CdMgO₆Sn₂ in R3, No. 146
functional: MACE-MPA-0 (machine-learned potential)
min. optical phonon freq. at Γ (imag. as negative): 102.9 cm^-1

wolframite-type GaNbO₄
functional: r²SCAN
min. optical phonon freq. at Γ (imag. as negative): 138.3 cm^-1
Tr(κ_L)/3 at 300 K: 7.657 W m-1 K-1
mean κ_lat of the monoisotopic crystal at T = 300 K: 7.676 W m-1 K-1

Al₄CoRu₂ in R-3m, No. 166
functional: MACE-MPA-0 (machine-learned potential)
min. optical phonon freq. at Γ (imag. as negative): 99.02 cm^-1

Ni₂Sn in Fd-3m, No. 227
functional: HSE06
min. optical phonon freq. at Γ (imag. as negative): -42.19 cm^-1

BaN2 in C2/c, on the lattice of RaN2
functional: HSE06
min. optical phonon freq. at Γ (imag. as negative): 55.77 cm^-1

MgZn2WAs4 in I-42m
functional: r²SCAN
min. optical phonon freq. at Γ (imag. as negative): 58.53 cm^-1

In₂SSc₂Se₅ in Cm, No. 8
functional: rVV10
min. optical phonon freq. at Γ (imag. as negative): 29.95 cm^-1

VNbCSn in P-6m2
functional: PET-MAD-S 1.6 (machine-learned potential)
min. optical phonon freq. at Γ (imag. as negative): 73.38 cm^-1